{"compound": "ruthenium deposition via RuO4(g) + 4 H2(g) → Ru(s) + 4 H2O(g)", "method": "optB88-vdW//rev-vdW-DF2", "remark": "this method missed its lab check, putting depositions too far uphill", "E_elec(products) − E_elec(reactants) [eV]": -6.09, "Gibbs free energy of reaction at 200 °C and 1 bar partial pressure of each gas [eV]": -5.13, "Gibbs free energy of reaction at 300 °C and 1 bar partial pressure of each gas [eV]": -5.08, "Gibbs free energy of reaction at 400 °C and 1 bar partial pressure of each gas [eV]": -5.02}
{"compound": "amorphous SiO2 with 4.1 OH per nm²", "system": "1-hexyne adsorbed, 1.45 nm² cell", "method": "rev-vdW-DF2//r2SCAN+rVV10", "remark": "not checked against measurements; one patch of a glass that a learned potential made; the slab has a lower form", "E_ads of the molecule (negative = bound) [eV]": -0.89}
{"compound": "individual Au adatom on the (2×1) reconstruction of Si(100) with all dimer atoms singly Cl-terminated", "method": "r2SCAN+rVV10", "remark": "it lies within the top layers, so is no ordinary adatom", "shortest distance to an Si atom at the most stable adsorption site [Å]": 2.65, "height above the topmost atom of the clean surface at the most stable adsorption site [Å]": -2.25, "Bader charge in the most favourable adsorption site [e]": -0.37, "absolute Hirshfeld spin moment of the adatom at its most stable site [μB]": 0.25}
{"compound": "melt-quenched amorphous InGaZnO4 (quench rate 270 K/ps)", "system": "Zn atom (bonded to 4 O; 3.05 Å from the defect) at an O vacancy (charge +2; the missing O was bonded to 2 In and 1 Zn; nearest metals Zn at 2.0 Å, In at 2.5 Å, In at 2.6 Å, Zn at 2.8 Å and Zn at 3.0 Å)", "method": "r2SCAN", "remark": "such values missed their lab check; a learned potential made the glass; includes a lasting rearrangement of the glass; the sign means little, as η is near 1", "⁶⁷Zn NQCC (C_Q) [MHz]": 22.5, "quadrupolar asymmetry": 0.99}
{"compound": "OH-terminated m-HfO2(-111) (terminal OH: 2.3 nm⁻², bridging OH: 2.3 nm⁻²)", "system": "surface Hf atom (bonded to 6 O, and to Cl of the adsorbate; 1.6 Å below the adsorbate-free surface's top heavy atom; one of 3 alike) beside intact adsorbed ZrCl4, adsorption density 0.76 nm⁻²", "method": "HSE06 ΔSCF on r2SCAN+rVV10 geometries", "remark": "its lab check passed, but had no case like this; at best metastable, as a reacted form is lower; a bond of the surface opens; less sure for a transition metal in a compound", "Hf 4f7/2 chemical shift referenced to the substrate's own Hf 4f7/2 line [eV]": 0.21}
{"compound": "individual Sn atom on the (110) surface of Mo", "system": "unreacted with the surface", "method": "r2SCAN+rVV10", "remark": "this method missed its lab check", "−E_ads, relative to the free atom (positive for stable adsorption) [eV]": 4.65}
{"compound": "SiH4(ads) on surface-fluorinated monoclinic-phase ZrO2(-111) with 18.0 F per 100 Å²", "system": "not dissociated, surface concentration 0.75E14 cm-2", "method": "r2SCAN+rVV10", "remark": "the surface is metastable, as it has a lower form", "Bader charge on the adsorbate (net, positive for electron loss) [e]": 0.07, "ΔE_vac on adsorption [eV]": -0.32}